First-principles data

| compound | symmetry | case | theory | remark | result |
|---|---|---|---|---|---|
| NiSi2 | Fm-3m | Ge on Si's site | r2SCAN | not checked against measurements | defect formation energy of dissolved Ge, chemical potentials fixed by bulk Ge and bulk Si 0.54 eV |
| HfB2 (hafnium diboride) | P6/mmm | point defect Bi_B, element-rich limits at μ_i = μ_i(pure element) or where a vacancy formation energy reaches zero, other compounds neglected | RPBE on r²SCAN geometries | not checked against measurements; may not be converged with the cell's size | solution energy of Bi under Hf-rich conditions, relative to bulk Bi 9.97 eV; solution energy of Bi under B-rich conditions, relative to bulk Bi 11.43 eV |
| RhSi (rhodium silicide) | Pnma | point defect Fe_Si | optB86b-vdW on r²SCAN geometries | not checked against measurements | defect formation energy of dissolved Fe, chemical potentials fixed by bulk Fe and bulk Si 2.75 eV |
| Ga interstitial in a-HfO2 | - | charge q = +2, E_F − E_VBM = E_g/2, mean of the per-cell minimum-energy sites | DD-PBE0 on r²SCAN geometries | not checked against measurements; a learned potential made the glass; charge or spin leaves the guest in some cells | solution energy relative to an isolated Ga atom -2.32 eV |